Computed values

GaN(10-10) slab with 9.1 HBr per nm² adsorbed on its originally bare surface, surface area of 0.99 nm² per cell by r²SCAN+rVV10 (remark: a rebuilt layer, which a real surface needn't reach; from a provisional projection) => pre-modification mean ICOHP of the back bonds to N that survive, at surface Ga that becomes bonded to 1 added Br -6.36 eV, ⟨ICOHP⟩ of intact Ga–N backbonds, after modification, surface Ga with 1 added Br -5.64 eV
ZrN(100) + 2.4 I/nm² (adsorbed on the bare surface), surface area of 0.84 nm² per cell by r²SCAN+rVV10 (remark: from a provisional projection) => pre-modification mean ICOHP of the back bonds to N that survive, at surface Zr that becomes bonded to 1 added I -3.69 eV, ⟨ICOHP⟩ of intact Zr–N backbonds, after modification, surface Zr with 1 added I -3.42 eV
H-adsorbed cubic TaN(100) (θ = 5.2 H/nm², initially adsorbate-free surface), surface area of 0.77 nm² per cell by r²SCAN+rVV10 (remark: from a provisional projection; r2SCAN+rVV10's magnetism here may be an artefact; the slab may be too thin; the starting surface has a lower form) => pre-modification mean ICOHP of the back bonds to N that survive, at surface Ta that becomes bonded to 1 added H -4.08 eV, ⟨ICOHP⟩ of intact Ta–N backbonds, after modification, surface Ta with 1 added H -3.73 eV
NbN(100) + 1.3 H/nm² (adsorbed on the bare surface), surface area of 0.78 nm² per cell by r²SCAN+rVV10 (remark: from a provisional projection) => pre-modification mean ICOHP of the back bonds to N that survive, at surface Nb that becomes bonded to 1 added H -3.76 eV, ⟨ICOHP⟩ of intact Nb–N backbonds, after modification, surface Nb with 1 added H -3.30 eV
TiN(100) + 1.4 I/nm² (adsorbed on the bare surface), surface area of 0.71 nm² per cell by r²SCAN+rVV10 (remark: from a provisional projection) => pre-modification mean ICOHP of the back bonds to N that survive, at surface Ti that becomes bonded to 1 added I -3.52 eV, ⟨ICOHP⟩ of intact Ti–N backbonds, after modification, surface Ti with 1 added I -3.15 eV